Computed values

Calculations on the reaction ZrCp2Cl2(g) + 2 SiCl4(g) + 10 H2(g) → ZrSi2(s) + 5 C2H4(g) + 10 HCl(g) with r2SCAN+rVV10//rev-vdW-DF2 (remark: this method missed its lab check, putting depositions too far uphill) yield an electronic energy of reaction of 9.69 eV, a Δ_rG at 200 °C, p_i = 1 bar for every gas of 7.81 eV, a Δ_rG at 300 °C, p_i = 1 bar for every gas of 7.29 eV and a Δ_rG at 400 °C, p_i = 1 bar for every gas of 6.79 eV. Calculations on the reaction Ru(EtCp)(dmpd)(g) + CH3OH(g) → Ru(s) + Hdmpd(g) + EtCpH(g) + HCHO(g) (EtCpH: 1-ethylcyclopentadiene, Hdmpd: 2,4-dimethyl-1,3-pentadiene, dmpd: 2,4-dimethylpentadienyl) with r2SCAN+rVV10//rev-vdW-DF2 (remark: this method missed its lab check, putting depositions too far uphill) yield an electronic energy of reaction of 0.78 eV, a Δ_rG at 200 °C, p_i = 1 bar for every gas of -0.36 eV, a Δ_rG at 300 °C, p_i = 1 bar for every gas of -0.58 eV and a Δ_rG at 400 °C, p_i = 1 bar for every gas of -0.79 eV. Calculations on the reaction MoI4(g) + 12 SiH2Cl2(g) → MoSi2(s) + 8 SiHCl3(g) + 2 SiI2(g) + 8 H2(g) with RPBE//rev-vdW-DF2 (remark: this method missed its lab check, putting depositions too far uphill) yield an electronic energy of reaction of -0.36 eV, a Δ_rG at 200 °C, p_i = 1 bar for every gas of -2.90 eV, a Δ_rG at 300 °C, p_i = 1 bar for every gas of -3.35 eV and a Δ_rG at 400 °C, p_i = 1 bar for every gas of -3.82 eV. Calculations on the reaction 5 TiCpCl3(g) + 3 SiCl4(g) + 16 H2(g) → Ti5Si3(s) + 5 CpH(g) + 27 HCl(g) with r2SCAN+rVV10//rev-vdW-DF2 (remark: this method missed its lab check, putting depositions too far uphill) yield an electronic energy of reaction of 28.74 eV, a Δ_rG at 200 °C, p_i = 1 bar for every gas of 22.64 eV, a Δ_rG at 300 °C, p_i = 1 bar for every gas of 21.33 eV and a Δ_rG at 400 °C, p_i = 1 bar for every gas of 20.06 eV. With rev-vdW-DF2, we obtain for the net reaction W(CO)6(gas) + 4 CH3CH2OH(gas) → W(solid) + 6 CH3CHO(gas) + 2 CO2(gas) (remark: this method missed its lab check, putting depositions too far uphill) an electronic energy of reaction of 1.04 eV, a Δ_rG at 200 °C, p_i = 1 bar for every gas of -1.40 eV, a Δ_rG at 300 °C, p_i = 1 bar for every gas of -1.83 eV and a Δ_rG at 400 °C, p_i = 1 bar for every gas of -2.25 eV. Calculations on the reaction Co(acac)2(g) + Si2H6(g) → CoSi2(s) + 2 CH3CCH(g) + 2 HCHO(g) + 2 CO(g) + 4 H2(g) (acac: acetylacetonate) with optB88-vdW//rev-vdW-DF2 (remark: this method missed its lab check, putting depositions too far uphill) yield an electronic energy of reaction of 6.77 eV, a Δ_rG at 200 °C, p_i = 1 bar for every gas of 0.45 eV, a Δ_rG at 300 °C, p_i = 1 bar for every gas of -0.69 eV and a Δ_rG at 400 °C, p_i = 1 bar for every gas of -1.83 eV. Calculations on the reaction TiCpCl3(g) + 7/4 N2H4(g) → TiN(s) + CpH(g) + 3/4 N2(g) + 3 HCl(g) + NH3(g) with r2SCAN+rVV10//rev-vdW-DF2 (remark: this method missed its lab check, putting depositions too far uphill) yield an electronic energy of reaction of 0.02 eV, a Δ_rG at 200 °C, p_i = 1 bar for every gas of -2.35 eV, a Δ_rG at 300 °C, p_i = 1 bar for every gas of -2.75 eV and a Δ_rG at 400 °C, p_i = 1 bar for every gas of -3.14 eV. With optB88-vdW//rev-vdW-DF2, we obtain for the reaction 3 HfF4(g) + 4 NH3(g) → Hf3N4(s) + 12 HF(g) (remark: this method missed its lab check, putting depositions too far uphill) an electronic energy of reaction of 10.98 eV, a Δ_rG at 200 °C, p_i = 1 bar for every gas of 8.08 eV, a Δ_rG at 300 °C, p_i = 1 bar for every gas of 7.56 eV and a Δ_rG at 400 °C, p_i = 1 bar for every gas of 7.03 eV. Calculations on the reaction HfCp2Cl2(g) + 0.7674 Si2H6(g) → HfSi(s) + 1.581 CpH(g) + 0.5349 SiCl2(g) + 1.047 C2H4(g) + 0.9302 HCl(g) with rev-vdW-DF2 (remark: this method missed its lab check, putting depositions too far uphill) yield an electronic energy of reaction of 3.21 eV, a Δ_rG at 200 °C, p_i = 1 bar for every gas of 1.60 eV, a Δ_rG at 300 °C, p_i = 1 bar for every gas of 1.25 eV and a Δ_rG at 400 °C, p_i = 1 bar for every gas of 0.91 eV. With rev-vdW-DF2, we obtain for the reaction 1/2 [Cu(iPr-amd)]2(g) + 1/2 AlCl3(g) → Cu(s) + 1/2 AlCl(g) + CH3CH(CH3)NC(CH3)NC(CH3)CH3(g) + HCl(g) (iPr-amd: N,N'-diisopropylacetamidinate) (remark: this method missed its lab check, putting depositions too far uphill) an electronic energy of reaction of 2.21 eV, a Δ_rG at 200 °C, p_i = 1 bar for every gas of 0.79 eV, a Δ_rG at 300 °C, p_i = 1 bar for every gas of 0.53 eV and a Δ_rG at 400 °C, p_i = 1 bar for every gas of 0.27 eV. Calculations on the reaction NiCp(NO)(g) + 5 H2O2(g) → Ni(s) + 5 CO2(g) + 15/2 H2(g) + NO(g) with RPBE//rev-vdW-DF2 (remark: this method missed its lab check, putting depositions too far uphill) yield an electronic energy of reaction of -12.86 eV, a Δ_rG at 200 °C, p_i = 1 bar for every gas of -18.52 eV, a Δ_rG at 300 °C, p_i = 1 bar for every gas of -19.40 eV and a Δ_rG at 400 °C, p_i = 1 bar for every gas of -20.29 eV. Calculations on the reaction Mo((CH3)3CN)2(N(CH3)2)2(g) + 12 HCOOH(g) → Mo(s) + 2 CH3C(CH2)CH3(g) + 8 CO2(g) + 8 CO(g) + 13 H2(g) + 4 NH3(g) with optB88-vdW//rev-vdW-DF2 (remark: this method missed its lab check, putting depositions too far uphill) yield an electronic energy of reaction of 9.57 eV, a Δ_rG at 200 °C, p_i = 1 bar for every gas of -7.43 eV, a Δ_rG at 300 °C, p_i = 1 bar for every gas of -10.31 eV and a Δ_rG at 400 °C, p_i = 1 bar for every gas of -13.22 eV. Calculations on the reaction Ni(tmeda)Cl2(g) + 3 SiH4(g) → NiSi2(s) + tmeda(g) + SiCl2(g) + 6 H2(g) (tmeda: tetramethylethylenediamine) with optB88-vdW//rev-vdW-DF2 (remark: this method missed its lab check, putting depositions too far uphill) yield an electronic energy of reaction of -0.53 eV, a Δ_rG at 200 °C, p_i = 1 bar for every gas of -3.24 eV, a Δ_rG at 300 °C, p_i = 1 bar for every gas of -3.74 eV and a Δ_rG at 400 °C, p_i = 1 bar for every gas of -4.25 eV. Calculations on the reaction 5 Ta(CH3)3Cl2(g) + 7/2 H2(g) + 6 NH3(g) → Ta5N6(s) + 15 CH4(g) + 10 HCl(g) with optB88-vdW//rev-vdW-DF2 (remark: this method missed its lab check, putting depositions too far uphill) yield an electronic energy of reaction of -12.67 eV, a Δ_rG at 200 °C, p_i = 1 bar for every gas of -17.71 eV, a Δ_rG at 300 °C, p_i = 1 bar for every gas of -18.63 eV and a Δ_rG at 400 °C, p_i = 1 bar for every gas of -19.51 eV. Calculations on the reaction 7/3 Ti(C6H6)2(g) + 7 SiH2Cl2(g) → TiSi2(s) + 4/3 TiCl3(g) + 7/3 C6H6(g) + 5 SiCl2(g) + 7 C2H2(g) + 7 H2(g) with r2SCAN+rVV10//rev-vdW-DF2 (remark: this method missed its lab check, putting depositions too far uphill) yield an electronic energy of reaction of 23.92 eV, a Δ_rG at 200 °C, p_i = 1 bar for every gas of 13.08 eV, a Δ_rG at 300 °C, p_i = 1 bar for every gas of 11.05 eV and a Δ_rG at 400 °C, p_i = 1 bar for every gas of 9.02 eV. With rev-vdW-DF2, we obtain for the overall reaction HfF4(g) + 2 Si2H6(g) = HfSi2(s) + 2 SiF2(g) + 6 H2(g) (remark: this method missed its lab check, putting depositions too far uphill) an electronic energy of reaction of 1.85 eV, a Δ_rG at 200 °C, p_i = 1 bar for every gas of -1.05 eV, a Δ_rG at 300 °C, p_i = 1 bar for every gas of -1.60 eV and a Δ_rG at 400 °C, p_i = 1 bar for every gas of -2.15 eV. With optB88-vdW//rev-vdW-DF2, we obtain for the reaction ZrCl4(g) + 3 Al(CH3)3(g) → ZrAl3(s) + 5/2 C2H6(g) + 4 CH3Cl(g) (remark: this method missed its lab check, putting depositions too far uphill) an electronic energy of reaction of 3.42 eV, a Δ_rG at 200 °C, p_i = 1 bar for every gas of 3.22 eV, a Δ_rG at 300 °C, p_i = 1 bar for every gas of 3.12 eV and a Δ_rG at 400 °C, p_i = 1 bar for every gas of 3.04 eV. Calculations on the reaction Pt(PF3)4(g) + 2 O2(g) → Pt(s) + 4 POF3(g) with optB88-vdW//rev-vdW-DF2 (remark: this method missed its lab check, putting depositions too far uphill) yield an electronic energy of reaction of -9.43 eV, a Δ_rG at 200 °C, p_i = 1 bar for every gas of -9.91 eV, a Δ_rG at 300 °C, p_i = 1 bar for every gas of -10.01 eV and a Δ_rG at 400 °C, p_i = 1 bar for every gas of -10.10 eV. With optB88-vdW//rev-vdW-DF2, we obtain for the reaction Ni(EtCp)2(g) + SiCl4(g) + H2(g) → NiSi(s) + 2 cyclo[C(CHCH3)CHCHCHCH](g) + 4 HCl(g) (remark: this method missed its lab check, putting depositions too far uphill) an electronic energy of reaction of 3.60 eV, a Δ_rG at 200 °C, p_i = 1 bar for every gas of 1.12 eV, a Δ_rG at 300 °C, p_i = 1 bar for every gas of 0.66 eV and a Δ_rG at 400 °C, p_i = 1 bar for every gas of 0.20 eV. With RPBE//rev-vdW-DF2, we obtain for the gas–solid reaction 5 MoCl4(g) + 32 SiHCl3(g) → Mo5Si3(s) + 29 SiCl4(g) + 16 H2(g) (remark: this method missed its lab check, putting depositions too far uphill) an electronic energy of reaction of -10.87 eV, a Δ_rG at 200 °C, p_i = 1 bar for every gas of -12.02 eV, a Δ_rG at 300 °C, p_i = 1 bar for every gas of -12.15 eV and a Δ_rG at 400 °C, p_i = 1 bar for every gas of -12.28 eV. Calculations on the reaction Ru(tmm)(CO)3(g) + Al(CH3)3(g) → RuAl(s) + 2 CH3CCH(g) + 3 CO(g) + 3/2 H2(g) + CH4(g) (tmm: trimethylenemethane) with optB88-vdW//rev-vdW-DF2 (remark: this method missed its lab check, putting depositions too far uphill) yield an electronic energy of reaction of 4.37 eV, a Δ_rG at 200 °C, p_i = 1 bar for every gas of 0.35 eV, a Δ_rG at 300 °C, p_i = 1 bar for every gas of -0.38 eV and a Δ_rG at 400 °C, p_i = 1 bar for every gas of -1.10 eV. With rev-vdW-DF2, we obtain for the reaction MoBr4(g) + 1/2 N2H4(g) → MoN(s) + 2 Br2(g) + H2(g) (remark: this method missed its lab check, putting depositions too far uphill) an electronic energy of reaction of 1.34 eV, a Δ_rG at 200 °C, p_i = 1 bar for every gas of 0.46 eV, a Δ_rG at 300 °C, p_i = 1 bar for every gas of 0.33 eV and a Δ_rG at 400 °C, p_i = 1 bar for every gas of 0.20 eV. Calculations on the reaction Sc(Me-amd)Cp2(g) + 3 AlH3(N(CH3)3)(g) → Al3Sc(s) + 30/11 CpH(g) + 24/11 N(CH3)3(g) + 31/11 HCN(g) + 89/11 H2(g) (Me-amd: N,N'-dimethylacetamidinate) with rev-vdW-DF2 (remark: this method missed its lab check, putting depositions too far uphill) yield an electronic energy of reaction of 8.96 eV, a Δ_rG at 200 °C, p_i = 1 bar for every gas of 0.25 eV, a Δ_rG at 300 °C, p_i = 1 bar for every gas of -1.30 eV and a Δ_rG at 400 °C, p_i = 1 bar for every gas of -2.85 eV. With rev-vdW-DF2, we obtain for the reaction 5 Al(CH3CH(CH2)CH3)3(g) + TiI4(g) → TiAl(s) + 4 Al(CH3CH(CH2)CH3)2I(g) + 7 CH3C(CH2)CH3(g) + 7/2 H2(g) (remark: this method missed its lab check, putting depositions too far uphill) an electronic energy of reaction of 4.12 eV, a Δ_rG at 200 °C, p_i = 1 bar for every gas of -3.05 eV, a Δ_rG at 300 °C, p_i = 1 bar for every gas of -4.34 eV and a Δ_rG at 400 °C, p_i = 1 bar for every gas of -5.63 eV.